Simulation summary

| crystal | system | functional | remark | result |
|---|---|---|---|---|
| bare Si(100) in the p(2×2) buckled-dimer reconstruction | surface Si atom (bonded to 3 Si, and to Cl of the adsorbate; 0.6 Å below the adsorbate-free surface's top heavy atom) beside intact adsorbed SiMe2Cl2, coverage 0.85 per nm² | r2SCAN ΔSCF on r2SCAN+rVV10 geometries | its lab check passed, but had no case like this; at best metastable, as a reacted form is lower | Si 2p3/2 core ionization energy (relative to the vacuum level of the surface with no adsorbate, calibrated using one experimental peak) 105.03 eV; Si 2p3/2 core-level shift with respect to the substrate line 0.78 eV; Si 2p3/2 initial-state shift vs. the substrate line 0.83 eV; final-state term of ΔEB(Si 2p3/2) relative to the substrate peak -0.05 eV |
| α-cristobalite SiO2(101) slab with single (Q3) silanols at a coverage of 4.9 nm⁻² | surface Si atom (bonded to 3 O, and to F of the adsorbate; 1.8 Å below the adsorbate-free surface's top heavy atom) beside reacted ClF3 (split into ClF2HO (with OH from the slab, with no bond to the surface) and F (on Si)), coverage 0.61 per nm² | PBEsol ΔSCF on r2SCAN+rVV10 geometries | its lab check passed, but had no case like this; other products may be lower | Si 2p3/2 core ionization energy (relative to the vacuum level of the surface with no adsorbate, calibrated using one experimental peak) 108.83 eV; Si 2p3/2 core-level shift with respect to the substrate line 0.43 eV |
| bare NiSi(010), in the setting Pnma, whose b is the shortest axis | surface Si atom (bonded to 4 Ni, and to O of the adsorbate; level with the adsorbate-free surface's top heavy atom) beside intact adsorbed O2, coverage 0.89 per nm² | r2SCAN ΔSCF on r2SCAN+rVV10 geometries | its lab check passed, but had no case like this; the thin slab distorts; the surface is metastable, as it has a lower form; at best metastable, as a reacted form is lower | EB(Si 2p3/2) (EF = 0, calibrated to one experimental line) 99.61 eV; Si 2p3/2 core-level shift with respect to the substrate line 0.05 eV; Si 2p3/2 initial-state shift vs. the substrate line -0.08 eV; final-state term of ΔEB(Si 2p3/2) relative to the substrate peak 0.13 eV |
| Si-terminated bare CoSi2(111) surface (outermost trilayer Si-Co-Si) | Si atom (bonded to 3 C and N) of intact adsorbed SiMe3(NMe2), coverage 0.91 per nm² | r2SCAN ΔSCF on r2SCAN+rVV10 geometries | its lab check passed, but had no case like this; the hole is probably overscreened in this small cell | EB(Si 2p3/2) (EF = 0, calibrated to one experimental line) 101.20 eV; Si 2p3/2 core-level shift with respect to the substrate line 1.82 eV; final-state term of ΔEB(Si 2p3/2) relative to the substrate peak 1.72 eV |